First-principles data

Ba2SrTi3O9 (barium strontium titanium oxide) [Pmm2]; DFT-PBE; calculated largest energy gap near the Fermi level: 1.870 eV; calculated energy gap between occupied and unoccupied states: 1.870 eV
Cs2BaHfS4 (cesium barium hafnium sulfide) [P-3m1]; DFT-PBE; a: 4.090 Å; unit-cell edge length c: 17.18 Å
Ta2F (tantalum fluoride) [Fmmm], C substitutional on F (CF), 1/12 substitution; r²SCAN+D3(BJ)-ATM; DOS within ~0.4 eV of EF: 0.638 states/eV per atom
1T-NbS2, two-dimensional crystal, number of layers: 1; PBE+D3(BJ); mean nearest-neighbour distance: 2.474 Å; thickness d from the bottommost to the topmost atom: 3.098 Å; a: 3.341 Å
ordered HfSn0.5Si0.25Ge0.25O4 [Pmmm]; DFT-PBE; bulk modulus: 201 GPa
ordered MgSn0.25Si0.75N2 [C2]; HSE06@PBE; calculated largest energy gap near the Fermi level: 4.075 eV; calculated energy gap between occupied and unoccupied states: 4.075 eV
MnP-type PW [Pnma], (001) surface plane, t_film = 6.2 Å; DFT-r2SCAN; mean nearest-neighbour distance: 2.449 Å; vertical distance between the film's topmost and bottommost nuclei: 5.243 Å; minimum distance between any two atoms: 2.440 Å
Co-Ag-Cu compound CoAgCu [I4mm]; DFT (LDA); E_form: 0.30 eV/atom
CaGa4O7 (calcium gallium oxide) [C2/c], neutral Ga monovacancy (VGa) (site 2 of 2), vs. pure elements, 24 atoms/cell; MACE-MPA-0 (machine-learned potential); E_form: 9.32 eV
C2SiW [R3m], B substitutional on Si (BSi), 1/7 substitution; DFT-r2SCAN; substitution energy E_sub: 1.29 eV
ordered CdSe0.5Te0.5 [P-4m2], neutral Cd antisite on the Te site (CdTe), 32-atom host supercell; PBE+D3(BJ); calculated largest energy gap near the Fermi level: 0.548 eV; calculated energy gap between occupied and unoccupied states: 0.548 eV
Mg2SiGeO6 [Cm]; TASK; calculated Eg: 5.30 eV
HfS2Se6Sn3 [P3m1], I substitutional on Se (ISe) (site 3 of 6), 1/18 substitution; PET-OMat-S+D3(BJ) (machine-learned potential); substitution energy E_sub: 0.04 eV
ordered Cd0.5Zn0.5S0.5Se0.5 [R3m], (11-20) surface plane, t_film = 8.2 Å; PBEsol+D3(BJ); IP: 5.88 eV
Y-V-Ru compound YVRu2 [P4/mmm], (110) surface plane, t_film = 4.4 Å; SevenNet-0 (machine-learned potential); E_surf: 1.20 J/m²
ordered FeGe0.5Si0.5 [Pmn21], (010) surface plane, t_film = 5.5 Å; DFT-PBEsol; E_surf: 2.16 J/m²